With GGA-PBEsol, we obtain for Zr3TlO (zirconium thallium oxide) in Cmcm an electrical resistivity of a square nanowire 8 nm wide at 300 K of 40.1 micro-ohm cm.
Calculations on Sc3SnN2 (scandium tin nitride) in P63/mmc with GGA-PBEsol yield an electrical resistivity of a square nanowire 8 nm wide at 300 K of 22.6 micro-ohm cm.
Calculations on rock-salt zirconium carbide in Fm-3m with GGA-PBEsol yield an electrical resistivity of a square nanowire 8 nm wide at 300 K of 44.0 micro-ohm cm.
With GGA-PBEsol, we obtain for ThCr2Si2-type SmNi2As2 an electrical resistivity of a square nanowire 8 nm wide at 300 K of 34.2 micro-ohm cm.